Calculated properties

Crystal; Symmetry; System; experiment; Method; Remark; Result
MgFeMo2O8; C2/m; -; -; r2SCAN+U; -; cell volume per atom 13.4 Å^3/atom
BiFeO3; Pmc2_1; -; BiFeO3 (R3c): ordered moment = 3.75 μB (for Fe), saturation magnetisation = 0.01488 T (film, 298 K, weak ferromagnetism, maximum field 2387 kA/m); r2SCAN+U; -; "maximum local moment m_max 3.78 μB; magnetization 0.00 T; E(lowest non-FM order) − E(FM) -186.7 meV per magnetic atom"
(C2H2NCl3)(Cl2); P-1; -; -; r2SCAN+D4; -; net spin moment 0.00 μB/atom
MnNi6Ge; Fm-3m; -; -; r2SCAN; -; net spin moment 0.80 μB/atom
Bi3NF6; Pbcm; compare: mixture; -; LDA; -; "V0 (LDA) 14.03 Å^3/atom; LDA formation energy -2.042 eV atom⁻¹"
KFe(CN)2; Cm; -; -; r2SCAN; -; theoretical smallest valence-to-conduction band separation at the same k-point 1.04 eV
Li2SrGeO4; Pc; -; -; HSE06; -; theoretical E_gap 5.31 eV
Sr3Lu2O2F8; I4/mmm; -; -; HSE06; -; theoretical smallest valence-to-conduction band separation at the same k-point 6.16 eV
Fe7O12; Im-3; -; -; r2SCAN; the magnetic order is undecided; net spin moment 0.00 μB/atom
CrZrF6; P-1; -; -; r2SCAN+U; -; "maximum local moment m_max 3.16 μB; magnetization 0.00 T; E(lowest non-FM order) − E(FM) -1 meV per magnetic atom"
AsBrCl4; Pmmn; -; -; r2SCAN+D4; -; "density ρ 2.80 g/cm³; energy relative to competing phases 86 meV/atom"
UPtSi; Pnma; spin polarisation off; -; r2SCAN; -; "density ρ 13.98 g/cm³; cohesive energy (E_coh) 5.92 eV atom⁻¹; density of states at the Fermi level 1.825 per eV per atom"
YMnIn; P-62m; -; -; r2SCAN; -; "noncollinear (NCL) energy gain ΔE vs. the lowest collinear (CL) state 11.6 meV per magnetic atom; energy lowering due to spin noncollinearity with the structure frozen 25.2 meV per magnetic atom; noncoplanar energy gain ΔE vs. the lowest collinear or coplanar spin arrangement 0.0 meV per magnetic atom; stabilisation energy of the lowest-energy order found (collinear or non-collinear) with respect to the candidate's own magnetic order 11.6 meV per magnetic atom; angle between the closest noncollinear magnetic moments 120 °; resultant moment per magnetic site with spin orientations relaxed 0.00 μB"
triclinic BiNiO3; -; -; -; r2SCAN+U; -; "density ρ 8.86 g/cm³; energy relative to competing phases 25 meV/atom"
CsK2As7; P-1; -; -; r2SCAN+rVV10; -; cell volume per atom 35.7 Å^3/atom
RbCuSb2Te4; Cmcm; -; -; r2SCAN; -; cell volume per atom 33.1 Å^3/atom
RbNa2AuS2; Pnnm; -; -; HSE06; -; "theoretical smallest valence-to-conduction band separation at the same k-point 3.23 eV; density ρ 3.91 g/cm³; energy relative to competing phases -17 meV/atom"
Ca5SiAs2; Cmcm; -; -; HSE06; -; theoretical E_gap 0.00 eV
SrCoSi2O6; C2/c; -; -; PBEsol; -; net spin moment 0.00 μB/atom
Mn2MoF7; C2; -; -; r2SCAN; -; net spin moment 0.00 μB/atom
Na2SnSiO5; P4/nmm; -; -; r2SCAN; -; cell volume per atom 12.3 Å^3/atom
KFeAlH6; F-43m; spin polarisation off; -; PBE; -; cell volume per atom 9.7 Å^3/atom
NaNdTe2; I4_1/amd; -; -; r2SCAN+rVV10; 4f moments left out; net spin moment 0.00 μB/atom
TbHTe; P-6m2; -; -; r2SCAN+rVV10; -; "density ρ 8.21 g/cm³; energy relative to competing phases -133 meV/atom"
Li3FeF6; P-31c; -; -; r2SCAN+U; -; net spin moment 0.00 μB/atom
chalcopyrite CdSnP2; I-42d; -; formation enthalpy = -89.8 kJ/mol; r2SCAN+rVV10; -; formation energy from the elements -0.16 eV atom⁻¹
Zr8Co9Sb8; F-43m; -; -; r2SCAN; -; cell volume per atom 18.1 Å^3/atom
AgNO3; Pnma; -; -; PBEsol; -; net spin moment 0.00 μB/atom
Ba2GdMoO6; C2/m; -; -; r2SCAN+U; -; cell volume per atom 15.2 Å^3/atom
Co2GeS4; P-42m; -; -; r2SCAN; -; "density ρ 3.84 g/cm³; cohesive energy (E_coh) 4.04 eV atom⁻¹"
Ac2S3; Pnma; -; -; HSE06; -; theoretical E_gap 2.11 eV
Fe2O2(SO4); R3m; -; -; r2SCAN+U; -; theoretical E_gap 2.18 eV